Simulation summary

According to LDA, Pb3C2Ge (P3m1) (remark: doubtful: it includes the strain energy of another functional's geometry) has a formation energy per atom of 1.25 eV per atom.